Calculated properties

With DD-r2SCAN, we obtain for the Y(Zr)-Mg(Hf) complex in HZO in Pc, No. 7 (chemically ordered alloy, most stable configuration at every charge state) (remark: not checked against measurements) a relaxation volume for q = -1, EF at the VBM of 7.0 Å³, an Ω_rel for q = -1 with EF at the conduction-band minimum of 4.9 Å³, a dE_f/dε_∥ ((001) biaxial strain, tension positive, charge state -1, EF = E_VBM) of -129 meV/% and a ∂E_form/∂ε for [100] uniaxial loading with free lateral relaxation, tensile strain positive, charge -1, Fermi energy at the VBM of 15 meV/%.

With r2SCAN, we obtain for the Nb(Zr)-Ga(Zr) complex in monoclinic zirconia (lowest-energy configuration for each charge state) (remark: the pair may not be bound; not checked against measurements) a relaxation volume for q = -2, EF at the VBM of 0.6 Å³ and an Ω_rel for q = -2 with EF at the conduction-band minimum of 0.3 Å³.

Calculations on the Mo(i) defect in zirconium silicate in I41/amd, No. 141 (in the lowest-energy configuration along its migration path) with PBEsol (remark: not checked against measurements) yield a relaxation volume for q = +2, EF at the VBM of 11.9 Å³ and an Ω_rel for q = +2 with EF at the conduction-band minimum of 20.2 Å³.

Calculations on the Cl(C)-Be(Si) complex in 4H-silicon carbide (lowest-energy configuration for each charge state) with DD-r2SCAN (remark: not checked against measurements) yield a relaxation volume for q = -1, EF at the VBM of 9.4 Å³, an Ω_rel for q = -1 with EF at the conduction-band minimum of 8.9 Å³, a dE_f/dε_∥ ((001) biaxial strain, tension positive, charge state -1, EF = E_VBM) of -236 meV/%, a strain sensitivity of the defect formation energy under [100] uniaxial tensile stress, signed minimum over orientations (q = -1, Fermi level at VBM) of -113 meV/% and a maximum strain derivative of the defect formation energy over orientations, uniaxial tension along [100], charge state -1, Fermi level at the VBM of -64 meV/%.

Calculations on the V(O)-C(O) complex in wurtzite beryllium oxide (in the lowest-energy configuration along its migration path) with PBEsol (remark: a rival form or path lies close; not checked against measurements) yield a relaxation volume for q = -2, EF at the VBM of 7.1 Å³ and an Ω_rel for q = -2 with EF at the conduction-band minimum of -8.3 Å³.

With HSE06, we obtain for Ge on Al's site next to a vacancy of Al in alpha-Al2O3 in R-3c (in its lowest form at each charge) (remark: not checked against measurements) a relaxation volume for q = -1, EF at the VBM of 4.3 Å³ and an Ω_rel for q = -1 with EF at the conduction-band minimum of -3.9 Å³.

With r2SCAN, we obtain for the Se(As)-C(As) complex in gallium arsenide (lowest-energy configuration for each charge state) a defect relaxation volume for q = 0 of -24.1 Å³, a (dE_f/dε_∥)_min over orientations, (001) biaxial strain, tension positive, q = 0 of 117 meV/%, a max. slope of formation energy vs. (001) biaxial tensile strain across orientational variants of the defect, charge 0 of 129 meV/%, a dE_f/dε for uniaxial stress ∥ [110] (ε > 0 in tension, q = 0, min. over orientations) of 51 meV/% and a highest slope of formation energy vs. tensile strain among defect orientations, uniaxial stress along [110], charge 0 of 66 meV/%.

With r2SCAN, we obtain for the Mg(Si)-As(Si) complex in low quartz (silica) (lowest-energy configuration for each charge state) (remark: not checked against measurements) a relaxation volume for q = -1, EF at the VBM of 13.5 Å³, an Ω_rel for q = -1 with EF at the conduction-band minimum of -1.4 Å³, a dE_f/dε_∥ ((001) biaxial strain, tension positive, charge state -1, EF = E_VBM) of -68 meV/%, a strain sensitivity of the defect formation energy under [100] uniaxial tensile stress, signed minimum over orientations (q = -1, Fermi level at VBM) of -55 meV/% and a maximum strain derivative of the defect formation energy over orientations, uniaxial tension along [100], charge state -1, Fermi level at the VBM of 15 meV/%.

With DD-r2SCAN, we obtain for the Li(i)-Li(Ga) complex in gallium nitride (lowest-energy configuration for each charge state) (remark: not checked against measurements) a relaxation volume for q = -1, EF at the VBM of 3.9 Å³, an Ω_rel for q = -1 with EF at the conduction-band minimum of -2.2 Å³, a dE_f/dε_∥ ((001) biaxial strain, tension positive, charge state -1, EF = E_VBM) of -81 meV/%, a strain sensitivity of the defect formation energy under [100] uniaxial tensile stress, signed minimum over orientations (q = -1, Fermi level at VBM) of -37 meV/% and a maximum strain derivative of the defect formation energy over orientations, uniaxial tension along [100], charge state -1, Fermi level at the VBM of -9 meV/%.

Calculations on S on O's site next to Ti on Hf's site in monoclinic HfO2 in P21/c (in its lowest form at each charge) with HSE06 (remark: not checked against measurements) yield a defect relaxation volume for q = 0 of 10.9 Å³, a strain derivative of the formation energy in charge state 0 under tensile biaxial strain in the (001) plane of -61 meV/% and a slope of defect formation energy vs. axial tensile strain, uniaxial stress in the [100] direction, q = 0 of -29 meV/%.

Calculations on the H(i)-Ti(Mg) complex in magnesium oxide (lowest-energy configuration for each charge state) with HSE06 (remark: not checked against measurements) yield a relaxation volume for q = +1, EF at the VBM of 5.4 Å³, an Ω_rel for q = +1 with EF at the conduction-band minimum of 15.7 Å³, a dE_f/dε_∥ ((001) biaxial strain, tension positive, charge state +1, EF = E_VBM) of -76 meV/%, a strain sensitivity of the defect formation energy under [110] uniaxial tensile stress, signed minimum over orientations (q = +1, Fermi level at VBM) of -52 meV/% and a maximum strain derivative of the defect formation energy over orientations, uniaxial tension along [110], charge state +1, Fermi level at the VBM of -20 meV/%.

Calculations on the S(P)-Be(In) complex in indium phosphide (lowest-energy configuration for each charge state) with DD-r2SCAN yield a defect relaxation volume for q = 0 of -23.1 Å³, a strain derivative of the formation energy in charge state 0 under tensile biaxial strain in the (001) plane of 93 meV/%, a dE_f/dε for uniaxial stress ∥ [110] (ε > 0 in tension, q = 0, min. over orientations) of 42 meV/% and a highest slope of formation energy vs. tensile strain among defect orientations, uniaxial stress along [110], charge 0 of 50 meV/%.

Calculations on the Mg(Si)-Hf(Si) complex in beta-silicon nitride (lowest-energy configuration for each charge state) with DD-r2SCAN (remark: not checked against measurements) yield a relaxation volume for q = -1, EF at the VBM of 19.5 Å³ and an Ω_rel for q = -1 with EF at the conduction-band minimum of 17.2 Å³.

Calculations on the Na(Cu)-Mg(Cu) complex in cuprous oxide in Pn-3m, No. 224 (lowest-energy configuration for each charge state) with DD-r2SCAN (remark: not checked against measurements) yield a relaxation volume for q = +1, EF at the VBM of -13.3 Å³, an Ω_rel for q = +1 with EF at the conduction-band minimum of -10.0 Å³, a lower bound over defect orientations of the formation energy change per unit tensile biaxial strain in the (001) plane, charge +1, Fermi level at VBM of -6 meV/%, a biaxial strain coefficient of the defect formation energy ((001) plane, tensile positive), highest value over all orientations, charge state +1, Fermi energy at the valence-band edge of 91 meV/%, a strain sensitivity of the defect formation energy under [110] uniaxial tensile stress, signed minimum over orientations (q = +1, Fermi level at VBM) of -8 meV/% and a maximum strain derivative of the defect formation energy over orientations, uniaxial tension along [110], charge state +1, Fermi level at the VBM of 41 meV/%.

With HSE06, we obtain for the V(Al)-Te(As) complex in aluminum arsenide (lowest-energy configuration for each charge state) (remark: not checked against measurements) a relaxation volume for q = -2, EF at the VBM of -2.6 Å³, an Ω_rel for q = -2 with EF at the conduction-band minimum of 4.3 Å³, a dE_f/dε_∥ ((001) biaxial strain, tension positive, charge state -2, EF = E_VBM) of 13 meV/%, a strain sensitivity of the defect formation energy under [110] uniaxial tensile stress, signed minimum over orientations (q = -2, Fermi level at VBM) of 0 meV/% and a maximum strain derivative of the defect formation energy over orientations, uniaxial tension along [110], charge state -2, Fermi level at the VBM of 13 meV/%.

With r2SCAN, we obtain for migration of the Ar interstitial in titanium disilicide in Cmcm, No. 63 (kick-out of Si by Ar, highest saddle for diffusion along [001], Ar coordinated by 2 Ti and 8 Si, host Si atoms displaced from their lattice sites) (remark: rough, from a coarse k-mesh) a relaxation volume of 35.0 Å³.

With r2SCAN, we obtain for the V(Au)-B(i) complex in gold in Fm-3m, No. 225 (remark: another form has nearly the same energy) a relaxation volume in a 216-site supercell of 3.7 Å³, a distance from the point-defect atom to the closest gold atom of 2.12 angstrom, a B defect to vacant-site-center distance of 2.16 angstrom and a net atomic charge of the B defect atom from Bader analysis of 0.55 e.

Calculations on Cl trapped at a vacancy of Ta in TaN in P-6m2 (Cl next to 6 N and 7 Ta) with r2SCAN (remark: rough, from a coarse k-mesh) yield a relaxation volume of 4.2 Å³.

With DD-r2SCAN, we obtain for the Mg(Al)-Li(Al) complex in aluminum nitride (lowest-energy configuration for each charge state) (remark: the pair may not be bound; not checked against measurements) a relaxation volume for q = -2, EF at the VBM of 8.8 Å³, an Ω_rel for q = -2 with EF at the conduction-band minimum of -5.2 Å³, a dE_f/dε_∥ ((001) biaxial strain, tension positive, charge state -2, EF = E_VBM) of -483 meV/%, a strain sensitivity of the defect formation energy under [100] uniaxial tensile stress, signed minimum over orientations (q = -2, Fermi level at VBM) of -174 meV/% and a maximum strain derivative of the defect formation energy over orientations, uniaxial tension along [100], charge state -2, Fermi level at the VBM of -171 meV/%.

With DD-r2SCAN, we obtain for the In(Cd) defect in cadmium telluride (lowest-energy configuration for each charge state) (remark: not checked against measurements) a relaxation volume for q = +1, EF at the VBM of 6.4 Å³, an Ω_rel for q = +1 with EF at the conduction-band minimum of 19.8 Å³, a dE_f/dε_∥ ((001) biaxial strain, tension positive, charge state +1, EF = E_VBM) of -11 meV/% and a ∂E_form/∂ε for [110] uniaxial loading with free lateral relaxation, tensile strain positive, charge +1, Fermi energy at the VBM of -6 meV/%.

Calculations on the H(i)-La(Ca) complex in α-calcium fluoride (lowest-energy configuration for each charge state) with HSE06 (remark: not checked against measurements) yield a defect relaxation volume for q = 0 of 12.9 Å³, a (dE_f/dε_∥)_min over orientations, (001) biaxial strain, tension positive, q = 0 of -115 meV/%, a max. slope of formation energy vs. (001) biaxial tensile strain across orientational variants of the defect, charge 0 of -91 meV/%, a dE_f/dε for uniaxial stress ∥ [110] (ε > 0 in tension, q = 0, min. over orientations) of -30 meV/% and a highest slope of formation energy vs. tensile strain among defect orientations, uniaxial stress along [110], charge 0 of -24 meV/%.

Calculations on Al on Si's site next to B on Si's site in Si2N2O in Cmc21 (in its lowest form at each charge) with DD-r2SCAN (remark: not checked against measurements) yield a relaxation volume for q = +1, EF at the VBM of -4.5 Å³ and an Ω_rel for q = +1 with EF at the conduction-band minimum of 5.6 Å³.

Calculations on interstitial Ag in anatase TiO2 in I41/amd (in the lowest form on its migration path) with HSE06 (remark: not checked against measurements) yield a relaxation volume for q = +2, EF at the VBM of 11.0 Å³ and an Ω_rel for q = +2 with EF at the conduction-band minimum of 10.5 Å³.

With DD-r2SCAN, we obtain for the H(i)-Fe(Ga) complex in monoclinic gallium oxide (lowest-energy configuration for each charge state) (remark: not checked against measurements) a defect relaxation volume for q = 0 of 6.4 Å³.